Computed values

According to B3LYP-D4/C-PCM, the intermediate in the aqueous cleavage of the Si-N bond of Si(OH)3-NHSiH3 (a cluster model of silicon nitride) by two HF (3 further explicit waters, etchant at 1 mol/L, its parts already together, associative path; at this point: adduct) has a Si-N distance (bond to the leaving group) of 1.989 Å, a Si-F distance (new bond) of 1.700 Å and an angle between the new bond and the bond to the leaving group of 177 degrees.